Relaxed structures from a DFT study of Ir on Zn's site in MgZn7Se8 (F-43m)

They can include metastable forms and reference structures, such as a clean host or a free molecule. Learned potentials proposed many of the starting structures, and made any amorphous part.

A periodic cell (IrMg4Se32Zn27, charge +3), relaxed in HSE06:
64
Lattice="0 11.4043 0 -11.4043 0 0 0 0 11.4043" pbc="T T T"
Zn -2.844 2.832 0.007
Zn -8.579 8.565 0.006
Zn -2.849 8.562 0.008
Se -4.278 1.432 1.435
Se -7.159 4.251 1.435
Se -1.442 4.27 1.434
Se -9.979 7.134 1.434
Se -4.258 7.154 1.445
Se -7.142 9.969 1.434
Se -9.953 1.458 1.456
Se -1.46 9.951 1.452
Zn -5.808 2.777 2.78
Zn -0.016 2.833 2.837
Zn -8.638 5.601 2.775
Zn -2.793 5.785 2.785
Zn -5.63 8.617 2.785
Zn -0.013 8.562 2.839
Zn -8.578 11.397 2.838
Zn -2.85 11.396 2.84
Se -7.164 1.433 4.245
Se -9.978 4.247 4.245
Se -1.451 7.155 4.248
Se -4.258 9.958 4.247
Se -1.443 1.432 4.269
Se -4.349 4.321 4.341
Se -7.093 7.061 4.341
Se -9.979 9.968 4.268
Zn -8.629 2.781 5.598
Zn -2.793 8.617 5.617
Mg -5.705 0 5.696
Zn -0.006 0 5.709
Ir -5.682 5.73 5.674
Mg -0.006 5.705 5.696
Zn -2.784 2.773 5.804
Zn -8.637 8.626 5.801
Se -7.035 4.375 7.026
Se -9.97 1.44 7.129
Se -4.347 7.062 7.083
Se -1.441 9.969 7.131
Se -4.254 1.432 7.157
Se -1.441 4.25 7.152
Se -9.978 7.157 7.156
Se -7.16 9.968 7.151
Zn -8.574 0.003 8.563
Zn -5.606 2.779 8.623
Zn 0 2.837 8.565
Zn -2.784 5.6 8.629
Zn -8.629 5.804 8.62
Zn -5.809 8.624 8.627
Zn -0.015 8.565 8.569
Zn -2.844 11.395 8.571
Se -1.462 1.457 9.945
Se -9.953 9.947 9.944
Se -7.141 1.441 9.961
Se -4.254 4.246 9.97
Se -9.969 4.272 9.962
Se -1.443 7.134 9.971
Se -7.164 7.157 9.97
Se -4.278 9.968 9.972
Zn -5.722 0.002 11.402
Mg -0.003 0.003 11.4
Zn -8.573 2.839 11.4
Mg -5.705 5.706 11.403
Zn -0.005 5.692 11.401

A periodic cell (IrMg4Se32Zn27, charge +2, net moment 1 μB), relaxed in HSE06:
64
Lattice="0 11.4043 0 -11.4043 0 0 0 0 11.4043" pbc="T T T"
Zn -8.564 2.839 -0.001
Zn -0.004 5.697 0.001
Zn -5.706 11.399 0.001
Se -4.277 1.449 1.435
Se -7.148 4.255 1.431
Se -1.433 4.276 1.43
Se -9.954 7.127 1.435
Se -4.232 7.171 1.423
Se -7.127 9.97 1.43
Se -1.444 9.959 1.442
Se -9.947 1.457 1.461
Zn -8.553 0 2.843
Zn -2.833 0.013 2.83
Zn -5.769 2.827 2.817
Zn 0.001 2.849 2.844
Zn -8.577 5.633 2.816
Zn -2.799 5.782 2.794
Zn -11.391 8.57 2.829
Zn -5.621 8.604 2.794
Se -7.156 1.455 4.248
Se -9.949 4.247 4.248
Se -1.428 7.17 4.23
Se -4.234 9.975 4.23
Se -1.439 1.449 4.273
Se -4.312 4.39 4.307
Se -7.013 7.091 4.307
Se -9.954 9.964 4.273
Zn -2.802 8.602 5.619
Mg -5.691 0.007 5.688
Zn -8.607 2.796 5.657
Mg -11.397 5.712 5.688
Ir -5.731 5.672 5.725
Zn -0.004 11.399 5.701
Zn -2.822 2.828 5.765
Zn -8.576 8.581 5.765
Se -4.314 7.088 7.013
Se -9.982 1.42 7.133
Se -7.126 4.277 7.128
Se -1.436 4.256 7.144
Se -7.147 9.967 7.144
Se -1.434 9.969 7.123
Se -4.251 1.455 7.153
Se -9.949 7.152 7.153
Zn -2.847 0 8.549
Zn 0.001 8.556 8.55
Zn -5.659 2.794 8.608
Zn -0.004 2.839 8.559
Zn -2.821 5.633 8.575
Zn -8.609 5.744 8.607
Zn -5.769 8.582 8.575
Zn -8.564 11.399 8.559
Se -1.464 1.457 9.942
Se -4.251 4.246 9.948
Se -7.157 7.152 9.947
Se -9.946 9.939 9.942
Se -7.137 1.419 9.98
Se -9.984 4.266 9.98
Se -1.438 7.127 9.951
Se -4.276 9.965 9.951
Mg -11.394 0.009 11.39
Zn -2.846 2.849 11.401
Mg -5.691 5.712 11.394
Zn -8.554 8.557 11.401
Zn -2.832 8.572 11.387

A periodic cell (IrMg4Se32Zn27, charge +1, net moment 2 μB), relaxed in HSE06:
64
Lattice="0 11.4043 0 -11.4043 0 0 0 0 11.4043" pbc="T T T"
Zn -8.542 2.859 0.016
Zn -2.864 8.541 0.003
Se -4.28 1.446 1.431
Se -1.432 4.274 1.422
Se -9.962 7.127 1.424
Se -1.46 9.948 1.434
Se -7.13 9.976 1.419
Se -9.943 1.462 1.452
Se -7.14 4.265 1.473
Se -4.253 7.152 1.469
Zn -8.552 0.004 2.841
Zn -2.843 0.004 2.829
Zn 0 2.849 2.841
Zn -2.819 5.728 2.84
Zn -11.397 8.567 2.825
Zn -5.685 8.581 2.839
Zn -5.72 2.849 2.866
Zn -8.567 5.684 2.857
Se -7.157 1.456 4.249
Se -9.952 4.245 4.246
Se -1.427 7.165 4.227
Se -4.243 9.969 4.229
Se -1.418 1.42 4.263
Se -4.218 4.29 4.349
Se -7.129 7.183 4.333
Se -9.985 9.992 4.261
Ir -5.714 5.695 5.649
Zn -2.814 8.587 5.629
Mg -5.695 0.005 5.696
Zn -8.59 2.816 5.68
Mg -11.398 5.707 5.696
Zn -0.007 11.399 5.706
Zn -2.793 2.791 5.76
Zn -8.617 8.608 5.751
Se -4.297 7.088 7.002
Se -9.983 1.418 7.136
Se -7.127 4.277 7.097
Se -1.438 9.966 7.126
Se -4.245 1.442 7.166
Se -1.425 4.238 7.158
Se -9.963 7.159 7.165
Se -7.161 9.968 7.152
Zn -2.847 5.649 8.536
Zn -5.748 8.546 8.528
Zn -8.559 0.002 8.569
Zn -11.396 2.837 8.574
Zn -5.694 2.83 8.553
Zn -8.577 5.71 8.554
Zn -0.016 8.55 8.563
Zn -2.855 11.388 8.563
Se -1.465 1.45 9.948
Se -4.258 4.245 9.935
Se -7.157 7.144 9.933
Se -9.951 9.94 9.945
Se -7.129 1.434 9.98
Se -9.968 4.273 9.982
Se -1.456 7.116 9.957
Se -4.289 9.946 9.954
Mg -11.398 0.005 11.398
Zn -2.856 2.853 11.396
Mg -5.695 5.707 11.399
Zn -0.005 5.696 11.398
Zn -8.549 8.55 11.392
Zn -5.706 11.401 11.398

A periodic cell (IrMg4Se32Zn27, net moment 3 μB), relaxed in HSE06:
64
Lattice="0 11.4043 0 -11.4043 0 0 0 0 11.4043" pbc="T T T"
Zn -5.708 11.4 -0.001
Se -4.277 1.422 1.421
Se -7.154 4.249 1.445
Se -1.425 4.27 1.42
Se -9.981 7.127 1.42
Se -7.133 9.979 1.421
Se -1.45 9.954 1.446
Se -9.946 1.457 1.454
Se -4.242 7.162 1.451
Zn -5.708 2.848 2.842
Zn -8.56 5.692 2.84
Zn -2.844 5.705 2.84
Zn -5.703 8.555 2.842
Zn -0.002 8.556 2.845
Zn -2.853 11.398 2.847
Zn -8.554 0 2.853
Zn -0.003 2.845 2.851
Se -7.159 1.459 4.242
Se -9.948 4.243 4.241
Se -1.455 7.161 4.239
Se -4.245 9.944 4.241
Se -1.426 1.422 4.271
Se -4.263 4.268 4.258
Se -7.14 7.136 4.259
Se -9.98 9.98 4.271
Mg -5.697 0.005 5.693
Zn -8.561 2.845 5.702
Zn -2.847 2.849 5.702
Mg -11.399 5.707 5.693
Ir -5.699 5.703 5.695
Zn -8.557 8.556 5.702
Zn -2.848 8.554 5.697
Zn -0.004 11.399 5.702
Se -9.98 1.421 7.126
Se -1.45 4.249 7.149
Se -7.137 4.269 7.132
Se -4.264 7.136 7.135
Se -7.152 9.951 7.148
Se -1.427 9.979 7.128
Se -4.246 1.46 7.155
Se -9.947 7.16 7.156
Zn -2.857 0 8.55
Zn -0.004 2.847 8.548
Zn -8.553 11.396 8.547
Zn -5.707 2.845 8.556
Zn -8.562 5.7 8.557
Zn -2.845 5.692 8.556
Zn -5.708 8.556 8.553
Zn -0.003 8.55 8.552
Se -1.459 1.456 9.942
Se -4.245 4.242 9.944
Se -7.16 7.159 9.943
Se -9.947 9.946 9.942
Se -7.132 1.422 9.975
Se -9.981 4.271 9.975
Se -1.425 7.128 9.976
Se -4.276 9.98 9.975
Mg -11.398 0.006 11.394
Zn -8.554 2.848 11.402
Zn -2.856 2.845 11.402
Mg -5.696 5.708 11.396
Zn -0.003 5.695 11.402
Zn -8.557 8.55 11.402
Zn -2.849 8.557 11.401

A periodic cell (IrMg4Se32Zn27, charge -1, net moment 2 μB), relaxed in HSE06:
64
Lattice="0 11.4043 0 -11.4043 0 0 0 0 11.4043" pbc="T T T"
Zn -8.546 2.857 0.005
Zn -0.014 5.703 0.009
Zn -5.701 11.389 0.009
Se -4.275 1.434 1.419
Se -7.148 4.256 1.448
Se -1.424 4.273 1.421
Se -9.969 7.128 1.419
Se -4.231 7.173 1.438
Se -7.131 9.979 1.422
Se -1.445 9.959 1.44
Se -9.945 1.459 1.456
Zn -2.845 0.011 2.841
Zn -11.392 8.559 2.841
Zn -8.543 0.006 2.854
Zn -11.398 2.861 2.855
Zn -5.66 2.901 2.876
Zn -8.503 5.743 2.876
Zn -2.861 5.697 2.853
Zn -5.708 8.543 2.855
Se -7.147 1.474 4.233
Se -9.93 4.257 4.233
Se -1.445 7.171 4.227
Se -4.232 9.958 4.228
Se -1.423 1.436 4.271
Se -4.291 4.354 4.284
Se -7.05 7.112 4.286
Se -9.968 9.981 4.271
Mg -5.691 0.009 5.688
Zn -8.578 2.825 5.703
Zn -2.88 2.904 5.656
Mg -11.396 5.712 5.688
Zn -8.501 8.523 5.656
Zn -2.868 8.536 5.703
Zn -0.015 11.388 5.696
Ir -5.85 5.551 5.832
Se -4.299 7.103 7.045
Se -10.005 1.398 7.128
Se -4.236 1.474 7.142
Se -1.452 4.257 7.143
Se -9.931 7.168 7.142
Se -7.147 9.951 7.143
Se -1.429 9.975 7.123
Se -7.261 4.143 7.264
Zn -2.857 0.004 8.536
Zn -0.009 2.856 8.542
Zn -2.882 5.742 8.498
Zn -11.4 8.547 8.537
Zn -5.662 8.521 8.497
Zn -8.547 11.395 8.542
Zn -5.703 2.822 8.58
Zn -8.582 5.701 8.579
Se -1.46 1.457 9.94
Se -4.235 4.256 9.93
Se -7.148 7.168 9.929
Se -9.946 9.944 9.94
Se -7.134 1.398 10.001
Se -10.006 4.27 10.001
Se -1.423 7.128 9.963
Se -4.276 9.981 9.962
Mg -11.393 0.01 11.39
Zn -2.855 2.858 11.396
Mg -5.692 5.712 11.392
Zn -8.545 8.548 11.395
Zn -2.844 8.561 11.384

A periodic cell (IrMg4Se32Zn27, charge -3), relaxed in HSE06 with forces of up to 0.11 eV/Å left:
64
Lattice="0 11.4043 0 -11.4043 0 0 0 0 11.4043" pbc="T T T"
Zn -2.929 2.799 0.031
Zn -8.522 2.882 0.009
Mg -5.741 5.669 0.032
Zn -8.613 8.478 0.02
Se -1.382 4.262 1.326
Se -7.143 10.02 1.323
Se -9.955 1.45 1.403
Se -9.954 7.065 1.446
Se -4.234 7.168 1.424
Se -1.471 9.942 1.403
Se -4.351 1.462 1.456
Se -7.18 4.232 1.464
Zn -2.873 0.059 2.748
Zn -11.355 8.535 2.742
Zn -8.543 0.001 2.797
Zn -11.392 2.865 2.803
Zn -2.759 5.722 2.778
Zn -5.678 8.648 2.773
Zn -6.112 3.472 3.641
Zn -7.899 5.272 3.671
Se -1.388 1.398 4.223
Se -1.416 7.208 4.208
Se -10.01 10.014 4.221
Se -4.195 9.993 4.21
Se -7.226 1.403 4.303
Se -9.99 4.177 4.306
Se -3.97 4.324 4.272
Se -7.081 7.448 4.268
Ir -5.979 5.433 5.286
Mg -5.675 -0.001 5.689
Zn -2.757 2.85 5.689
Mg -0.001 5.725 5.684
Zn -2.981 8.423 5.678
Zn -8.559 8.65 5.689
Zn -0.055 11.351 5.672
Zn -8.641 2.76 5.829
Se -4.467 6.934 6.923
Se -4.23 1.491 7.132
Se -7.162 4.24 7.074
Se -9.915 7.171 7.128
Se -1.49 9.918 7.08
Se -10.08 1.329 7.196
Se -1.42 4.266 7.192
Se -7.142 9.992 7.193
Zn -2.981 5.718 8.443
Zn -5.689 8.424 8.436
Zn -5.774 2.886 8.508
Zn -8.519 5.628 8.506
Zn -0.028 8.521 8.504
Zn -2.881 11.377 8.511
Zn -0.018 2.849 8.598
Zn -8.557 11.392 8.598
Se -1.501 1.433 9.933
Se -4.269 4.24 9.933
Se -7.168 7.139 9.931
Se -1.471 7.104 9.905
Se -9.976 9.907 9.927
Se -4.309 9.935 9.903
Se -7.134 1.425 9.975
Se -9.981 4.27 9.975
Zn -2.862 8.547 11.337
Zn -5.638 0.04 11.383
Zn -11.368 5.768 11.379
Mg -0.015 11.389 11.362

A periodic cell (IrMg4Se32Zn27, charge -2, net moment 1 μB), relaxed in HSE06:
64
Lattice="0 11.4043 0 -11.4043 0 0 0 0 11.4043" pbc="T T T"
Zn -5.716 0.002 0.006
Zn -11.402 5.685 0.007
Se -4.279 1.428 1.42
Se -9.951 1.454 1.442
Se -7.159 4.244 1.435
Se -1.434 4.269 1.413
Se -9.978 7.126 1.415
Se -4.24 7.163 1.447
Se -7.136 9.972 1.409
Se -1.45 9.956 1.445
Zn -2.862 0.001 2.846
Zn -0.008 2.855 2.843
Zn 0.001 8.543 2.843
Zn -8.549 11.397 2.841
Zn -5.65 2.917 2.884
Zn -2.914 5.644 2.885
Zn -8.492 5.754 2.877
Zn -5.762 8.493 2.88
Se -7.155 1.463 4.215
Se -9.939 4.249 4.214
Se -1.46 7.15 4.22
Se -4.254 9.94 4.22
Se -1.436 1.435 4.269
Se -4.373 4.377 4.339
Se -7.034 7.036 4.325
Se -9.971 9.97 4.267
Zn -2.922 2.924 5.635
Zn -8.482 8.483 5.628
Mg -5.7 0.007 5.682
Zn 0.001 0.001 5.686
Zn -8.564 2.839 5.71
Mg -11.394 5.703 5.682
Zn -2.829 8.573 5.697
Ir -5.679 5.739 6.014
Se -9.997 1.403 7.124
Se -4.242 1.469 7.139
Se -7.187 4.212 7.117
Se -1.458 4.248 7.135
Se -9.931 7.161 7.138
Se -7.154 9.939 7.132
Se -1.394 10.008 7.131
Se -4.164 7.226 7.16
Zn -2.86 0.007 8.538
Zn -5.74 2.887 8.508
Zn -0.005 2.859 8.53
Zn -8.516 5.66 8.507
Zn -2.861 5.73 8.525
Zn -11.393 8.543 8.536
Zn -5.668 8.533 8.516
Zn -8.54 11.395 8.529
Se -1.457 1.463 9.938
Se -4.243 4.25 9.926
Se -7.152 7.158 9.924
Se -9.94 9.947 9.937
Se -7.126 1.415 9.969
Se -9.987 4.276 9.969
Se -1.398 7.129 9.988
Se -4.275 10.002 9.985
Mg -11.402 0.001 11.385
Zn -8.55 2.851 11.383
Zn -2.869 2.854 11.393
Mg -5.696 5.706 11.391
Zn -8.548 8.535 11.39
Zn -2.854 8.55 11.392

A periodic cell (IrMg4Se32Zn27, charge +1), relaxed in HSE06:
64
Lattice="0 11.4043 0 -11.4043 0 0 0 0 11.4043" pbc="T T T"
Zn -8.564 2.839 0.011
Zn -0.022 5.703 0.015
Zn -5.701 11.382 0.015
Se -4.284 1.459 1.438
Se -7.146 4.257 1.433
Se -1.439 4.279 1.44
Se -9.944 7.12 1.438
Se -4.216 7.189 1.397
Se -7.124 9.963 1.442
Se -1.44 9.964 1.435
Se -9.949 1.454 1.469
Zn -2.824 0.032 2.824
Zn -2.816 5.788 2.806
Zn -11.37 8.581 2.824
Zn -5.618 8.582 2.811
Zn -8.541 0.006 2.855
Zn -11.398 2.861 2.854
Zn -5.722 2.889 2.86
Zn -8.517 5.679 2.859
Se -7.148 1.477 4.248
Se -9.929 4.254 4.248
Se -1.411 7.183 4.217
Se -4.221 9.991 4.218
Se -1.442 1.465 4.283
Se -4.315 4.471 4.299
Se -6.936 7.08 4.305
Se -9.938 9.962 4.283
Zn -2.842 8.561 5.622
Mg -5.691 0.01 5.686
Zn -8.612 2.792 5.688
Zn -2.876 2.894 5.713
Mg -11.394 5.713 5.686
Zn -8.51 8.527 5.714
Zn -0.02 11.383 5.697
Ir -5.849 5.547 5.812
Se -4.35 7.053 6.948
Se -10.006 1.397 7.138
Se -4.251 1.474 7.145
Se -1.444 4.259 7.138
Se -9.933 7.154 7.146
Se -7.144 9.959 7.138
Se -1.454 9.951 7.112
Se -7.236 4.177 7.274
Zn -2.857 0.001 8.534
Zn -2.872 5.671 8.517
Zn -5.732 8.53 8.516
Zn 0 8.549 8.534
Zn -5.676 2.772 8.637
Zn -0.019 2.841 8.554
Zn -8.639 5.731 8.641
Zn -8.562 11.384 8.554
Se -1.473 1.452 9.942
Se -4.247 4.249 9.94
Se -1.442 7.117 9.932
Se -7.155 7.157 9.94
Se -9.951 9.931 9.942
Se -4.288 9.962 9.931
Se -7.148 1.387 10.008
Se -10.018 4.255 10.01
Mg -11.391 0.013 11.386
Zn -2.849 2.855 11.402
Mg -5.69 5.714 11.392
Zn -8.547 8.555 11.403
Zn -2.823 8.582 11.358

A periodic cell (IrMg4Se32Zn27, charge +3), relaxed in DD-RSH-CAM with forces of up to 0.11 eV/Å left:
64
Lattice="0 11.4043 0 -11.4043 0 0 0 0 11.4043" pbc="T T T"
Zn -2.845 2.832 0.006
Zn -8.578 8.565 0.004
Zn -2.85 8.561 0.01
Se -4.278 1.433 1.437
Se -9.959 1.452 1.449
Se -7.15 4.26 1.428
Se -1.443 4.269 1.435
Se -9.978 7.134 1.436
Se -4.266 7.146 1.44
Se -7.144 9.967 1.435
Se -1.453 9.958 1.445
Zn -5.811 2.779 2.781
Zn -0.014 2.833 2.837
Zn -8.637 5.598 2.777
Zn -2.794 5.786 2.786
Zn -5.629 8.616 2.786
Zn -0.015 8.562 2.839
Zn -8.578 11.399 2.838
Zn -2.85 11.394 2.84
Se -7.156 1.427 4.254
Se -1.446 1.433 4.269
Se -9.984 4.253 4.254
Se -4.355 4.329 4.349
Se -7.085 7.053 4.348
Se -1.445 7.147 4.256
Se -9.977 9.966 4.268
Se -4.266 9.963 4.255
Zn -8.625 2.785 5.598
Zn -2.794 8.616 5.616
Mg -5.704 0 5.695
Zn -0.005 0.001 5.709
Ir -5.682 5.73 5.674
Mg -0.006 5.706 5.696
Zn -2.785 2.775 5.807
Zn -8.636 8.624 5.804
Se -7.028 4.382 7.02
Se -9.967 1.442 7.129
Se -4.263 1.425 7.15
Se -1.433 4.259 7.144
Se -9.985 7.148 7.149
Se -4.354 7.054 7.074
Se -7.151 9.975 7.142
Se -1.443 9.967 7.133
Zn -8.573 0.002 8.562
Zn -5.606 2.783 8.619
Zn -0.001 2.837 8.564
Zn -2.786 5.596 8.628
Zn -8.625 5.803 8.617
Zn -5.812 8.623 8.625
Zn -0.013 8.565 8.569
Zn -2.845 11.396 8.571
Se -7.142 1.444 9.958
Se -1.455 1.451 9.951
Se -9.967 4.272 9.96
Se -4.263 4.253 9.977
Se -7.157 7.148 9.976
Se -1.445 7.134 9.97
Se -9.96 9.954 9.951
Se -4.278 9.966 9.971
Zn -5.724 0.003 11.401
Mg -0.002 0.004 11.399
Zn -8.572 2.84 11.401
Mg -5.704 5.707 11.402
Zn -0.005 5.691 11.401

A periodic cell (IrMg4Se32Zn27, charge +2, net moment 1 μB), relaxed in DD-RSH-CAM with forces of up to 0.12 eV/Å left:
64
Lattice="0 11.4043 0 -11.4043 0 0 0 0 11.4043" pbc="T T T"
Zn -8.564 2.839 0.001
Zn -0.006 5.698 0.002
Zn -5.705 11.398 0.003
Se -4.278 1.452 1.438
Se -7.14 4.263 1.423
Se -1.436 4.274 1.433
Se -9.952 7.125 1.438
Se -4.239 7.165 1.413
Se -7.129 9.967 1.433
Se -1.438 9.966 1.435
Se -9.954 1.45 1.455
Zn -8.553 0.002 2.844
Zn -2.832 0.014 2.828
Zn -11.402 2.85 2.844
Zn -5.771 2.832 2.82
Zn -8.573 5.632 2.82
Zn -2.796 5.789 2.792
Zn -11.389 8.572 2.828
Zn -5.615 8.607 2.792
Se -1.418 7.163 4.236
Se -4.24 9.985 4.237
Se -7.149 1.449 4.256
Se -1.442 1.452 4.274
Se -9.954 4.254 4.256
Se -4.317 4.406 4.313
Se -6.997 7.085 4.312
Se -9.951 9.962 4.274
Zn -2.8 8.604 5.612
Mg -5.692 0.009 5.688
Zn -8.608 2.795 5.658
Mg -11.395 5.712 5.688
Ir -5.739 5.664 5.732
Zn -0.005 11.398 5.7
Zn -2.825 2.832 5.766
Zn -8.571 8.577 5.766
Se -4.32 7.082 6.997
Se -9.984 1.419 7.133
Se -4.26 1.449 7.146
Se -7.13 4.273 7.132
Se -1.428 4.264 7.136
Se -9.954 7.144 7.146
Se -7.139 9.975 7.136
Se -1.437 9.966 7.124
Zn -2.847 0.001 8.549
Zn -11.402 8.556 8.549
Zn -5.66 2.793 8.609
Zn -0.005 2.84 8.558
Zn -2.825 5.632 8.571
Zn -8.61 5.743 8.608
Zn -5.771 8.578 8.57
Zn -8.563 11.398 8.558
Se -1.458 1.45 9.949
Se -1.441 7.125 9.948
Se -9.953 9.945 9.949
Se -4.278 9.962 9.948
Se -7.138 1.418 9.981
Se -9.985 4.265 9.981
Se -4.259 4.253 9.953
Se -7.15 7.144 9.953
Mg -11.393 0.01 11.389
Zn -2.847 2.849 11.399
Mg -5.691 5.712 11.393
Zn -8.554 8.556 11.399
Zn -2.83 8.573 11.386

A periodic cell (IrMg4Se32Zn27, charge +1, net moment 2 μB), relaxed in DD-RSH-CAM:
64
Lattice="0 11.4043 0 -11.4043 0 0 0 0 11.4043" pbc="T T T"
Zn -8.54 2.86 0.018
Zn -2.865 8.541 0.003
Se -4.282 1.448 1.432
Se -9.949 1.455 1.445
Se -1.433 4.274 1.423
Se -9.961 7.126 1.424
Se -7.13 9.975 1.42
Se -1.454 9.955 1.426
Se -7.132 4.273 1.47
Se -4.261 7.145 1.464
Zn -8.551 0.005 2.841
Zn -2.843 0.005 2.827
Zn 0.001 2.849 2.841
Zn -2.819 5.729 2.84
Zn -11.396 8.568 2.822
Zn -5.686 8.581 2.84
Zn -5.718 2.853 2.871
Zn -8.564 5.687 2.861
Se -1.418 7.158 4.232
Se -4.251 9.977 4.234
Se -7.15 1.45 4.255
Se -1.419 1.42 4.262
Se -9.958 4.251 4.252
Se -7.129 7.185 4.34
Se -9.985 9.992 4.26
Se -4.214 4.294 4.359
Ir -5.713 5.695 5.647
Zn -2.812 8.589 5.622
Mg -5.695 0.006 5.695
Zn -8.591 2.816 5.681
Mg -11.396 5.707 5.695
Zn -0.009 11.398 5.706
Zn -2.79 2.788 5.764
Zn -8.62 8.61 5.754
Se -4.298 7.083 6.991
Se -9.984 1.416 7.137
Se -7.128 4.276 7.093
Se -7.154 9.977 7.145
Se -1.441 9.964 7.127
Se -4.253 1.434 7.162
Se -1.416 4.245 7.152
Se -9.971 7.152 7.161
Zn -2.849 5.645 8.533
Zn -5.751 8.542 8.524
Zn -8.558 0.002 8.57
Zn -11.395 2.837 8.575
Zn -5.696 2.832 8.551
Zn -8.576 5.708 8.552
Zn -0.016 8.55 8.564
Zn -2.856 11.388 8.564
Se -4.267 4.251 9.941
Se -7.15 7.135 9.939
Se -7.128 1.435 9.981
Se -1.459 1.444 9.955
Se -9.968 4.274 9.984
Se -1.46 7.114 9.955
Se -9.958 9.946 9.952
Se -4.292 9.941 9.952
Mg -11.397 0.005 11.397
Zn -2.856 2.853 11.395
Mg -5.696 5.707 11.399
Zn -0.006 5.698 11.398
Zn -8.548 8.549 11.391
Zn -5.704 11.4 11.398

A periodic cell (IrMg4Se32Zn27, net moment 3 μB), relaxed in DD-RSH-CAM:
64
Lattice="0 11.4043 0 -11.4043 0 0 0 0 11.4043" pbc="T T T"
Zn -5.708 11.4 -0.001
Se -4.278 1.421 1.422
Se -9.953 1.45 1.448
Se -7.147 4.256 1.438
Se -1.425 4.269 1.42
Se -9.982 7.126 1.42
Se -4.249 7.156 1.444
Se -7.134 9.979 1.422
Se -1.444 9.961 1.439
Zn -5.708 2.849 2.841
Zn -8.56 5.691 2.84
Zn -2.843 5.706 2.839
Zn -5.702 8.555 2.842
Zn -0.001 8.556 2.844
Zn -2.852 11.399 2.847
Zn -8.554 0.001 2.853
Zn -0.003 2.845 2.851
Se -7.152 1.453 4.248
Se -9.955 4.249 4.248
Se -1.448 7.155 4.245
Se -4.252 9.951 4.247
Se -1.427 1.421 4.272
Se -4.261 4.266 4.256
Se -7.142 7.138 4.257
Se -9.98 9.98 4.272
Mg -5.696 0.006 5.692
Zn -8.561 2.844 5.701
Zn -2.846 2.849 5.702
Mg -11.399 5.708 5.693
Ir -5.701 5.702 5.696
Zn -8.556 8.556 5.702
Zn -2.848 8.554 5.697
Zn -0.004 11.399 5.702
Se -9.981 1.42 7.126
Se -4.253 1.454 7.148
Se -7.141 4.266 7.136
Se -1.443 4.256 7.142
Se -4.262 7.138 7.137
Se -9.954 7.154 7.15
Se -7.145 9.958 7.141
Se -1.427 9.979 7.128
Zn -2.857 0 8.549
Zn -0.004 2.847 8.548
Zn -8.552 11.396 8.546
Zn -5.706 2.845 8.557
Zn -8.562 5.701 8.558
Zn -2.845 5.692 8.556
Zn -5.708 8.556 8.553
Zn -0.003 8.55 8.552
Se -1.452 1.449 9.949
Se -9.954 9.952 9.949
Se -7.132 1.421 9.975
Se -4.252 4.249 9.951
Se -9.982 4.271 9.976
Se -1.425 7.127 9.977
Se -7.154 7.153 9.95
Se -4.277 9.98 9.976
Mg -11.397 0.007 11.394
Zn -8.554 2.849 11.402
Zn -2.856 2.844 11.403
Mg -5.696 5.708 11.395
Zn -0.003 5.695 11.402
Zn -8.557 8.55 11.402
Zn -2.848 8.558 11.4

A periodic cell (IrMg4Se32Zn27, charge -1, net moment 2 μB), relaxed in DD-RSH-CAM:
64
Lattice="0 11.4043 0 -11.4043 0 0 0 0 11.4043" pbc="T T T"
Zn -8.546 2.858 0.005
Zn -0.015 5.705 0.011
Zn -5.699 11.388 0.011
Se -4.281 1.435 1.424
Se -7.141 4.263 1.441
Se -1.429 4.279 1.426
Se -9.968 7.123 1.424
Se -4.24 7.164 1.427
Se -7.125 9.975 1.427
Se -1.434 9.97 1.431
Se -9.952 1.452 1.453
Zn -2.844 0.011 2.841
Zn -11.393 8.559 2.841
Zn -8.543 0.004 2.856
Zn -11.4 2.861 2.857
Zn -5.658 2.908 2.881
Zn -8.497 5.745 2.881
Zn -2.864 5.703 2.857
Zn -5.702 8.539 2.859
Se -7.138 1.464 4.237
Se -9.94 4.266 4.238
Se -1.433 7.163 4.236
Se -4.241 9.971 4.236
Se -1.428 1.436 4.276
Se -4.293 4.365 4.286
Se -7.039 7.109 4.287
Se -9.968 9.976 4.276
Mg -5.691 0.009 5.687
Zn -8.576 2.827 5.699
Zn -2.885 2.911 5.652
Mg -11.396 5.713 5.687
Zn -8.494 8.518 5.652
Zn -2.872 8.531 5.696
Zn -0.017 11.387 5.693
Ir -5.86 5.541 5.841
Se -4.302 7.1 7.035
Se -10.004 1.4 7.122
Se -4.239 1.465 7.132
Se -1.444 4.263 7.136
Se -9.94 7.164 7.133
Se -7.14 9.959 7.135
Se -1.434 9.97 7.115
Se -7.265 4.139 7.268
Zn -2.858 0.002 8.535
Zn -0.008 2.856 8.542
Zn -2.887 5.743 8.492
Zn -11.402 8.546 8.536
Zn -5.66 8.515 8.491
Zn -8.546 11.396 8.541
Zn -5.697 2.825 8.578
Zn -8.58 5.706 8.577
Se -1.455 1.449 9.947
Se -4.239 4.264 9.941
Se -7.14 7.164 9.939
Se -9.954 9.949 9.947
Se -7.129 1.401 10
Se -10.003 4.275 9.999
Se -1.428 7.122 9.962
Se -4.282 9.976 9.961
Mg -11.391 0.012 11.389
Zn -2.856 2.858 11.398
Mg -5.692 5.712 11.393
Zn -8.545 8.547 11.398
Zn -2.843 8.562 11.385
